Simulation summary

The (1 0 0) surface of Na2O7Se2 in P-1, No. 2 was studied in r2SCAN+rVV10, where its E_vac − E_VBM equals 8.0 eV.

Ni7Pd in Fm-3m was studied in r²SCAN, where its maximum magnetic moment on an individual atom equals 0.88 μ_B, its volume magnetization μ0M equals 0.73 T, its unsigned degree of spin polarisation at EF equals 77 % and its energy of the lowest non-ferromagnetic order relative to the ferromagnetic state equals 66 meV per magnetic atom.